DFT results

Task: estimate the r2SCAN on HSE06 geometries result for Be$_\text{Ga}$–Be$_\text{Ga}$ in hexagonal gallium nitride (charge -1, spin 1/2, about Cs symmetry, nucleus: Ga with 4 N at 1.95 Å, 5.13 Å from the atom with the most spin) (remark: the isotropic part lacks core polarization; in a test radical the isotropic part was over 25% off the all-electron value).
Answer: ⁶⁹Ga isotropic hyperfine coupling 2.58 MHz and axial hyperfine coupling constant b of ⁶⁹Ga (with A∥ = a + 2b) 1.59 MHz